{"formula": "rhombohedral yttrium iodide (0001)/cubic gallium phosphide (111)A heterojunction, lattice match 2", "xc": "r2SCAN+rVV10 with HSE06 band edges", "valence band offset ΔE_v (positive if lower in GaP) [eV]": -0.469, "conduction band offset ΔE_c (positive if lower in GaP) [eV]": 0.698}